First-principles data

crystal	space group	method	result	measured
Hf5Si3	I4/mcm	PBEsol with the coupling to phonons	Sommerfeld coefficient 29.37 mJ/(mol K²)	-
PbCdSiS4	Fdd2	r²SCAN+rVV10	G-modulus 19 GPa; Young's modulus 49 GPa	-
NaSbSe2	C2/c	G0W0 with spin-orbit coupling	calculated E_g 1.37 eV	NaSbSe2 (Fm-3m): band gap 1.3 eV (298 K, approximate)
RuAsSe	P2_1/c	r²SCAN+rVV10	K_0 149 GPa	-
Ga4OSe4	Amm2	DFT-r2SCAN	magnetic moment per atom 0.00 μ_B/atom	-
ordered PbHf0.5Ti0.5O3	R3m	DFT-HSE06	ε(0) 161.9	-
ZnSiSe3	I-42d	r²SCAN+rVV10	V/N 23.8 A^3/atom	-
LiSbO2	C2/c	the Bethe-Salpeter equation (on r²SCAN's bands, from G0W0's gap)	calculated first bright exciton energy (based on the G0W0 gap) 4.19 eV	-